First-principles data

[r²SCAN] La2Cu2Sn in Immm: EPC constant λ = 0.562, electronic mean free path at T = 300 K = 3.615 nm
[PBEsol] Ga2AlPAs2 in I-4m2: lowest optical phonon frequency at Γ (imaginary shown as negative) = 78.83 cm^-1
[LDA] Ni2Cu2Al in I4/mmm: calculated energy band gap = 0.00 eV
[PET-MAD-S 1.6 (machine-learned potential)] InAl2P3 in P3m1, (0001)-plane biaxial strain: -0.5%: ΔE vs. the undeformed cell = 0.585 meV/atom, ⟨σ_∥⟩ (tension positive) = -0.834 GPa
[PBEsol] InSi5 in P4/mmm: density of states within about 0.2 eV of the Fermi energy = 0.439 states/eV per atom, polarization-averaged intraband plasma energy = 11.75 eV, Drude plasma frequency for light polarized in the basal plane = 12.20 eV, c-axis Drude plasma frequency = 10.77 eV, orientation-averaged ρλ product = 5.253 10⁻¹⁶ Ω m², ρ_0λ within the basal plane = 4.873 10⁻¹⁶ Ω m²
[MACE-MPA-0 (machine-learned potential)] Au5GeSb in P4/mmm: VRH shear modulus G = 8.11 GPa, Hill-averaged Young's modulus = 23.64 GPa, elastic constant C11 = 109.5 GPa, elastic constant C12 = 80.78 GPa, elastic constant C13 = 91.32 GPa, elastic constant C33 = 114.8 GPa
[PET-OMat-S (machine-learned potential)] CsCl-type IrAl, uniaxial strain ε = -0.75% along [001]: ΔE vs. the undeformed cell = 0.490 meV/atom, σ_uniaxial (tensile > 0) = -1.602 GPa
[r²SCAN] Be2Si2As3P in C2: directional harmonic mean hole mass ⟨1/m_h*⟩⁻¹ = 0.248 m_0, max. Γ phonon freq. (computed cell) = 568.3 cm^-1, energy relative to the composition-weighted average of BeSiP2 and BeSiAs2 in their I-42d forms = 3.889 meV/atom
[PET-MAD-S 1.6+D3(BJ) (machine-learned potential)] Rb2Pb2S3 in C2/m: max. Γ phonon freq. (computed cell) = 283.3 cm^-1
[LDA] RuNi in P-3m1: ΔE_f = 0.11 eV atom⁻¹
[PBEsol] chalcopyrite ZnSiSb2: elastic constant C33 = 85.30 GPa, elastic constant C44 = 41.52 GPa, max. Γ phonon freq. (computed cell) = 337.3 cm^-1, Poisson's ratio (Hill) = 0.262, longitudinal sound velocity v_l (polycrystalline) = 4.387 km/s, transverse sound velocity v_t of the polycrystalline aggregate = 2.492 km/s
[r²SCAN] ZrMoN in P4/nmm: atomic volume = 13.5 Å³/atom
[HISS] BaThF6 in Fm-3m: calculated E_g^dir = 9.248 eV
[r2SCAN+D3(BJ)] ordered KSe0.5S0.5 in P6_3mc: directional harmonic mean hole mass ⟨1/m_h*⟩⁻¹ = 1.017 m_0, max. Γ phonon freq. (computed cell) = 361.1 cm^-1, energy relative to the composition-weighted average of KS and KSe in their P63/mmc forms = 8.728 meV/atom
[WC] HfCuSi2 in P4/nmm, (001)-plane biaxial strain: -1.2%: calculated energy band gap = 0.00 eV
[PBEsol] Rb2AgNbO4 in I-42m: atomic volume = 20.0 Å³/atom
[HSE06] CdZn3SeTe3 in Amm2, +1% equibiaxial strain in (010), other strain components zero: calculated energy band gap = 1.70 eV
[PBEsol] Al5As4Sb in R3m: atomic volume = 24.0 Å³/atom
[PBEsol] LiAg3ZrSe4 in P-43m: atomic volume = 25.2 Å³/atom
[EAM (force field)] Ti3Cu4 in I4/mmm, uniaxial strain ε = -1% along [001] (remark: doubtful: it relaxed to a cell whose proportions differ from the given one's by over 8%): ΔE vs. the undeformed cell = 0.121 meV/atom, σ_uniaxial (tensile > 0) = -0.415 GPa
[DD-RSH-CAM] MgCdZn2Se4 in I-42m: calculated E_g^dir = 2.934 eV
[PBEsol] K2HgSnSe4 in I-42m, (001)-plane biaxial strain: -1.5% (remark: without LO-TO splitting): top zone-centre optical mode = 234 cm^-1
[vdW-DF] Na2Mg2SbBi in P4mm: ΔE_f = -0.51 eV atom⁻¹
[MACE-MPA-0 (machine-learned potential)] Al3TaO7 in C222_1: lowest optical phonon frequency at Γ (imaginary shown as negative) = -251.8 cm^-1
[PBEsol] NaKInGaF6 in F-43m, sheared by +4.5% between the [001] and [110] axes (remark: without LO-TO splitting): top zone-centre optical mode = 523 cm^-1
[r²SCAN] Sr2Nb2O7 in C2/m (remark: doubtful): electron band mass = 2.24 m_0
[evGW0@r2SCAN] Ga2AlInAs3Sb in Cm, (100)-plane biaxial strain: +1%: calculated energy band gap = 0.92 eV
[HSE06] Cd3ZnTe3S in Pmm2, uniaxially strained by +2% along [001], zero transverse strain: calculated energy band gap = 1.16 eV
[r²SCAN] LaPdGeN in P4/nmm: ΔE_f = -1.03 eV atom⁻¹
[LDA] CdSn2ZnTe4 in C2/m: calculated energy band gap = 0.00 eV
[PBEsol] Sc2S3 in R-3, at 1.5 GPa: ε_s = 20.5
[PBEsol] AlBN2 in P-4m2, (110)-plane biaxial strain: -0.75%: atomic volume = 8.0 Å³/atom